Compound	Space group	Case	Functional	Result
MnFe₂	No. 63	-	DFT (r2SCAN)	lowest optical phonon at the zone centre (negative if imaginary) 124.2 cm⁻¹
AlGa₄BAs₆	No. 156	on the lattice of Ga4AlBP6	DFT-PBEsol	computed smallest direct gap 0.201 eV
Al₉CoRuNb	No. 146	-	PET-OMat-S (machine-learned potential)	shear modulus (Hill average) 55.22 GPa; Young's modulus (Hill average) 142.9 GPa; elastic constant C11 165.5 GPa; elastic constant C12 91.17 GPa; elastic constant C13 76.08 GPa; elastic constant C33 231.2 GPa
CaNiCl6	R-3	-	DFT-PBEsol	volume 22.1 Å³/atom